DFT results

formula  space group  case  functional  result
WTi2S6  C2/m  -  r2SCAN+rVV10  ΔEf -1.25 eV per atom
rhombohedral Hf5Al2N3  R-3m  -0.5% uniaxial strain along [11-20]  PBEsol  computed Eg 0.00 eV
orthorhombic ordered Cd0.6Mg0.4Se0.8Te0.2  Imm2  -  SevenNet-l3i5+D3(BJ) (machine-learned potential)  bulk modulus B 46 GPa
Cd2Zn3Ga3  R32  -  LDA  DOS near EF (about ±0.2 eV) 0.333 states/eV per atom
triclinic C9H5N  P-1  -0.75% biaxial strain in the (001) plane  AK13  direction-averaged hole mass mh (harmonic mean) 9.279 mₑ
trigonal Al2TeO6  P-31m  -1.5% biaxial strain in the (11-20) plane  HSE06  computed Eg (direct) 3.989 eV; direction-averaged hole mass mh (harmonic mean) 0.981 mₑ; E_strained − E_unstrained 7.300 meV/atom; average of the two in-plane principal stresses (tension taken as positive) -8.326 GPa
Zn2Sn2SiO8  C2/m  -  r2SCAN+D3(BJ)  computed Eg (direct) 2.317 eV
triclinic C16H24B2P2  P-1  at 1 GPa  rVV10  electron effective mass m* 2.38 mₑ